Computed values

At the DFT-r2SCAN level, Y2PtAu (Amm2) shows a density of states within about 0.2 eV of the Fermi level of 0.608 states/eV per atom, a mean Fermi velocity of 4.594 10⁵ m/s, a Drude plasma energy (mean over directions) of 4.226 eV and a resistivity times mean free path, ρλ (mean over directions) of 15.80 10⁻¹⁶ Ω m². According to DFT (LDA), CrB-type VB (Cmcm) (-2.4% uniaxial strain along [010]) has a density of states within about 0.2 eV of the Fermi level of 0.296 states/eV per atom and a mean Fermi velocity of 3.894 10⁵ m/s. According to WC, La3Cd (Pm-3m, #221) (remark: doubtful) has a density of states within about 0.2 eV of the Fermi level of 1.240 states/eV per atom and a mean Fermi velocity of 3.225 10⁵ m/s. According to TM, Hf2TiN (Immm) has a density of states within about 0.2 eV of the Fermi level of 0.551 states/eV per atom and a mean Fermi velocity of 3.486 10⁵ m/s. At the DFT-r2SCAN level, TiMo2TaSi4 (Pmm2, #25) (under uniaxial strain of +3% in the [010] direction) shows a density of states within about 0.2 eV of the Fermi level of 0.421 states/eV per atom, an energy relative to the unstrained cell of 10.64 meV/atom and a uniaxial stress, positive in tension of 7.692 GPa. According to DFT-PBEsol, CaLaCuGa (F-43m, #216) has a density of states within about 0.2 eV of the Fermi level of 0.675 states/eV per atom, a mean Fermi velocity of 4.433 10⁵ m/s, a shear modulus (Hill average) of 26.27 GPa, a Young's modulus (Hill average) of 67.64 GPa, an elastic constant C11 of 77.27 GPa and an elastic constant C12 of 40.87 GPa. According to rMS-RPBEl, LaPd4Zn2 (I4/mmm) has a density of states within about 0.2 eV of the Fermi level of 0.398 states/eV per atom. According to DFT-PBEsol, ordered BaSn0.5Ge0.5 (Amm2, #38) (biaxial ε∥ = +2.25%, (001) plane) has a density of states within about 0.2 eV of the Fermi level of 0.357 states/eV per atom, a mean Fermi velocity of 2.929 10⁵ m/s, an energy relative to the unstrained cell of 6.287 meV/atom and a mean in-plane stress, positive in tension of 1.324 GPa.